Simulation summary

DFT (r2SCAN) predicts that Sc2Zr3Ni2 (C2/m) has an average net Bader charge per Sc atom of 1.33 e, an average net Bader charge per Zr atom of 0.50 e and an average net Bader charge per Ni atom of -2.08 e.
r²SCAN+rVV10 gives C16H14O5 (P-1) an average net Bader charge per C atom of 0.28 e, an average net Bader charge per H atom of 0.11 e and an average net Bader charge per O atom of -1.18 e.
r²SCAN+rVV10 gives wurtzite-stannite Ag2HgSnSe4 an average net Bader charge per Ag atom of 0.33 e, an average net Bader charge per Hg atom of 0.44 e, an average net Bader charge per Sn atom of 1.27 e and an average net Bader charge per Se atom of -0.59 e.
DFT (r2SCAN) gives Mg2InGa6 (Immm) an average net Bader charge per Mg atom of 1.57 e, an average net Bader charge per In atom of 0.32 e and an average net Bader charge per Ga atom of -0.58 e.
DFT (r2SCAN) predicts that AgPd2S3 (P-3m1) has an average net Bader charge per Ag atom of 0.43 e, an average net Bader charge per Pd atom of 0.40 e and an average net Bader charge per S atom of -0.41 e.
DFT (r2SCAN) predicts that TlAgMgF6 (P4_2nm) has an average net Bader charge per Tl atom of 1.95 e, an average net Bader charge per Ag atom of 0.82 e, an average net Bader charge per Mg atom of 1.80 e and an average net Bader charge per F atom of -0.76 e.
DFT (r2SCAN) predicts that La3CoGa10 (Pmmm) has an average net Bader charge per La atom of 1.43 e, an average net Bader charge per Co atom of -0.53 e and an average net Bader charge per Ga atom of -0.38 e.
DFT (r2SCAN) gives BaIrP (Cmce) an average net Bader charge per Ba atom of 1.30 e, an average net Bader charge per Ir atom of -0.83 e and an average net Bader charge per P atom of -0.47 e.
DFT (r2SCAN) gives HfZr2Ni2AuZn3 (Amm2) an average net Bader charge per Hf atom of 1.61 e, an average net Bader charge per Zr atom of 1.58 e, an average net Bader charge per Ni atom of -1.36 e, an average net Bader charge per Au atom of -1.30 e and an average net Bader charge per Zn atom of -0.25 e.
r²SCAN+rVV10 predicts that RbTbCdTe3 (Cmcm) has an average net Bader charge per Rb atom of 0.80 e, an average net Bader charge per Tb atom of 1.79 e, an average net Bader charge per Cd atom of 0.47 e and an average net Bader charge per Te atom of -1.02 e.
r²SCAN+rVV10 gives NiMnSnSe3 (P2_1/m) an average net Bader charge per Ni atom of 0.25 e, an average net Bader charge per Mn atom of 1.16 e, an average net Bader charge per Sn atom of 0.99 e and an average net Bader charge per Se atom of -0.80 e.
r²SCAN+rVV10 predicts that C10H24BrN2NaO5 (C2) has an average net Bader charge per Na atom of 0.90 e, an average net Bader charge per C atom of 0.53 e, an average net Bader charge per O atom of -1.29 e, an average net Bader charge per N atom of -1.04 e, an average net Bader charge per H atom of 0.13 e and an average net Bader charge per Br atom of -0.77 e.
DFT (r2SCAN) predicts that V3MoFe2 (P4/mmm) has an average net Bader charge per V atom of 0.74 e, an average net Bader charge per Mo atom of -0.69 e and an average net Bader charge per Fe atom of -0.76 e.
DFT (r2SCAN) gives Ca3ZnAl (Cmcm) an average net Bader charge per Ca atom of 1.21 e, an average net Bader charge per Zn atom of -1.63 e and an average net Bader charge per Al atom of -1.99 e.
DFT (r2SCAN) gives Gd2Ir2Be (Immm) an average net Bader charge per Gd atom of 1.47 e, an average net Bader charge per Ir atom of -2.21 e and an average net Bader charge per Be atom of 1.47 e.
DFT (r2SCAN) predicts that Ca4RhAu3 (R-3m) has an average net Bader charge per Ca atom of 1.36 e, an average net Bader charge per Rh atom of -1.47 e and an average net Bader charge per Au atom of -1.32 e.
r²SCAN+rVV10 predicts that Cs2(SH)Cl (P4/nmm) has an average net Bader charge per Cs atom of 0.83 e, an average net Bader charge per H atom of -0.11 e, an average net Bader charge per S atom of -0.71 e and an average net Bader charge per Cl atom of -0.84 e.
DFT (r2SCAN) gives Ca3IrC4 (C2/m) an average net Bader charge per Ca atom of 1.45 e, an average net Bader charge per Ir atom of -0.77 e and an average net Bader charge per C atom of -0.90 e.
DFT (r2SCAN) gives NiIr2Zn3 (Cmmm) an average net Bader charge per Ni atom of -0.06 e, an average net Bader charge per Ir atom of -0.73 e and an average net Bader charge per Zn atom of 0.51 e.
DFT (r2SCAN) gives B1 BaO an average net Bader charge per Ba atom of 1.48 e and an average net Bader charge per O atom of -1.48 e.
r²SCAN+rVV10 gives C16H13ClOS (Cc) an average net Bader charge per C atom of 0.02 e, an average net Bader charge per H atom of 0.08 e, an average net Bader charge per O atom of -1.19 e, an average net Bader charge per S atom of 0.11 e and an average net Bader charge per Cl atom of -0.27 e.
DFT (r2SCAN) gives Zr2TiNiIr2Al3 (Amm2) an average net Bader charge per Zr atom of 1.61 e, an average net Bader charge per Ti atom of 1.48 e, an average net Bader charge per Ni atom of -3.01 e, an average net Bader charge per Ir atom of -2.89 e and an average net Bader charge per Al atom of 1.36 e.
DFT (r2SCAN) predicts that Sc6SbSe5 (C2/m) has an average net Bader charge per Sc atom of 1.58 e, an average net Bader charge per Sb atom of -1.68 e and an average net Bader charge per Se atom of -1.56 e.
r²SCAN+rVV10 predicts that RbSnBrCl2 (P2_1/m) has an average net Bader charge per Rb atom of 0.87 e, an average net Bader charge per Sn atom of 1.18 e, an average net Bader charge per Br atom of -0.67 e and an average net Bader charge per Cl atom of -0.69 e.